[SevenNet-0+D3(BJ) (machine-learned potential)] Sc2H3Br3 [R32]: bulk elastic modulus = 74 GPa